## Y6As3P2Se (#12)
r²SCAN results
permittivity at 633 nm (ε1): 10
permittivity at 633 nm (ε2): 7.2

## Cd3Tl2Sb3 (#12)
r²SCAN+rVV10 results
gap slope with pressure: 24.2 meV/GPa
calculated gap slope with log volume: -1.04 eV
calculated least direct gap slope with log volume: -1.80 eV
hydrostatic bulk modulus: 43.0 GPa

## C30H2F20O4Pt (#2)
r²SCAN+rVV10 results
calculated least direct gap: 1.58 eV
calculated band gap with spin-orbit coupling: 1.43 eV

## CeSBr3 (#12)
r²SCAN+U results
volume: 31.0 Å³ per atom

## RhPd8Pt2 (C2/m)
r²SCAN results
electrons per atom (filled shells, Rh 4d): 8.1
band centre from the Fermi level (filled shells, Rh 4d): -2.57 eV
electrons per atom (filled shells, Pd 4d): 9.2
band centre from the Fermi level (filled shells, Pd 4d): -2.76 eV
electrons per atom (filled shells, Pt 5d): 8.9
band centre from the Fermi level (filled shells, Pt 5d): -3.07 eV

## La3PuS4 (#12)
r²SCAN results
states at Fermi level with spin-orbit coupling: 0.58 per eV per atom

## Ba3Pt4As4 (#71)
r²SCAN results
formation energy: -0.99 eV per atom

## Ba2Co3F10 (#12)
HSE06 results
calculated band gap: 4.99 eV

## Ti3Al2O (P4132)
r²SCAN results
shear modulus: 112 GPa
Young's modulus: 271 GPa
Poisson ratio: 0.21
density: 4.35 g/cm³
hydrostatic bulk modulus: 158 GPa
universal anisotropy index: 0.00

## ScHfPd4Si2 (Amm2)
r²SCAN results
bulk modulus: 169 GPa

## La4In2O (#139)
r²SCAN results
reflectance (450 nm): 47 %
reflectance (550 nm): 47 %
reflectance (633 nm): 50 %
reflectance (650 nm): 51 %

## Sr3Ag4Zn2 (#12)
r²SCAN results
calculated band gap: 0.00 eV

## Eu2Te4O11 (#15)
r²SCAN results
effective density of valence states at 300 K: 8.8e+19 per cm³
distance to the next valence band of its spin: 0.00 eV
distance to the valence top of the other spin: 0.09 eV

## CeOF (P4/nmm)
r²SCAN+U results
nearest neighbours (Ce–O): 2.37 Å
nearest neighbours (Ce–F): 2.60 Å

## CaScIn (#194)
r²SCAN results
calculated band gap: 0.00 eV

## Tl3Cd2I7 (#55)
r²SCAN+rVV10 results
band centre from the valence band top (filled shells, I 5p): -1.70 eV

## Ta2NbAu (#123)
r²SCAN results
colour CIELAB (L*): 79
colour CIELAB (a*): 4
colour CIELAB (b*): 1
colour CIELAB (C*): 4

## YRh3B2 (#191)
r²SCAN results
interband ε2 (3 eV): 13
interband ε2 (5 eV): 8.0

## Sr3Mg2In7 (#166)
r²SCAN results
volume: 27.9 Å³ per atom

## Ba2PdGe6 (#164)
r²SCAN results
electrons per atom (filled shells, Ba 5p): 5.9
band centre from the Fermi level (filled shells, Ba 5p): -13.92 eV
electrons per atom (filled shells, Pd 4d): 9.3
band centre from the Fermi level (filled shells, Pd 4d): -3.57 eV
electrons per atom (filled shells, Ge 4s): 1.6
band centre from the Fermi level (filled shells, Ge 4s): -7.95 eV

## C12H12F4O8Zn (P-1)
r²SCAN+rVV10 shifted to the HSE06 gap results
onset of direct absorption at 1 per μm: 4.35 eV
calculated onset above band gap: 0.02 eV
onset of direct absorption at 10 per μm: 4.37 eV
direct absorption at 589 nm: 0.00 per μm
efficiency of an ideal solar cell 0.5 μm thick by direct absorption: 0.0 %

## Na2Cr2TiTe6 (C2/m)
r²SCAN+rVV10 results
magnetisation: 0.23 T
spin polarisation at Fermi level: 88 %

## manganese iron cyclotetraphosphate (MnFeP4O12) (#15)
r²SCAN+U results
energy above hull: 0.0 meV/atom
density: 3.18 g/cm³

## ordered Sr0.75Ca0.25Si2 (#155)
r²SCAN results
bulk modulus: 65 GPa

## Cs2HgI2F2 (#139)
r²SCAN+rVV10 results
volume: 31.5 Å³ per atom

## HfZr2NiAg2Al3 (#38)
r²SCAN results
electrons per atom (filled shells, Ag 4d): 9.6
band centre from the Fermi level (filled shells, Ag 4d): -5.83 eV
electrons per atom (filled shells, Al 3p): 2.5
band centre from the Fermi level (filled shells, Al 3p): -3.10 eV

## Ni2RuRh (#119)
r²SCAN results
permittivity at 633 nm (ε1): -33
permittivity at 633 nm (ε2): 45

## UNBr (P4/nmm)
HSE06 results
calculated least direct gap: 1.80 eV

## LaYScTe3 (#11)
r²SCAN+rVV10 results
field gradient Vzz (Sc): 1.58 ×10²¹ V/m²
field gradient's asymmetry (Sc): 0.21
quadrupole coupling size (Sc): 8.40 MHz
highest NQR line (Sc): 1.79 MHz

## MgPdCuAl (#216)
r²SCAN results
unscreened plasma energy of free electrons: 8.26 eV
lowest plasmon: 2.32 eV
width of clear window above plasmon: 0.00 eV
plasmonic quality −ε1/ε2 at 633 nm: 2.2
sunlight absorbed by an opaque piece: 24 %
daylight through a 10 nm film: 60 %

## Sc3Zr3FeTe2 (#189)
r²SCAN results
density: 6.09 g/cm³

## CuMgCl3 (P21/m)
r²SCAN+rVV10 results
energy above hull: 42 meV/atom
cohesive energy: 3.53 eV/atom
density: 3.10 g/cm³